First-principles data

## UCuO<sub>4</sub>(010) slab in P2<sub>1</sub>/c, film 9.9 angstroms in thickness
PBEsol results
surface energy: 0.9 J/m²

## Rb2NaMnH6 in P-3m1, (11-20) surface, 5.9 Å film
r2SCAN+SOC results
remark: doubtful: it includes the strain energy of another functional's geometry
surface energy: 0.3 J/m²

## Mg<sub>2</sub>Ga(0001) slab in P6<sub>3</sub>/mmc, film 14.4 angstroms in thickness
vdW-DF2 results
surface energy: 0.4 J/m²

## ordered CoGa<sub>0.75</sub>Al<sub>0.25</sub>(110) slab in P4/mmm, film 4.0 angstroms in thickness
HISS results
remark: doubtful: it includes the strain energy of another functional's geometry
surface energy: 0.5 J/m²

## WPt<sub>8</sub>(001) slab in I4/mmm, film 3.9 angstroms in thickness
PBEsol results
surface energy: 2.4 J/m²

## Zr<sub>2</sub>Mo<sub>3</sub>Si<sub>4</sub>(010) slab in P2<sub>1</sub>/c, film 13.4 angstroms in thickness
r2SCAN results
surface energy: 2.4 J/m²

## La<sub>2</sub>NiZnO<sub>6</sub>(11-20) slab in R-3, film 8.2 angstroms in thickness
r2SCAN results
surface energy: 1.3 J/m²

## TaPd<sub>3</sub>(100) slab in Pmmn, film 4.5 angstroms in thickness
r2SCAN results
surface energy: 1.9 J/m²

## CuO (copper(II) oxide) in I4/m, (100) facet, film 10.3 angstroms in thickness
r2SCAN results
surface energy: 0.6 J/m²

## Ta<sub>3</sub>In(110) slab in P4/mmm, film 4.8 angstroms in thickness
SG4 results
surface energy: 2.1 J/m²

## Ta6Mo5Co in Immm, (001) surface, 20.2 Å film
EAM (force field) results
surface energy: 2.2 J/m²

## MgPd3Au3 in P63/m, (0001) surface, 9.3 Å film
vdW-DF3-opt2 results
remark: doubtful: it includes the strain energy of another functional's geometry
surface energy: 1.3 J/m²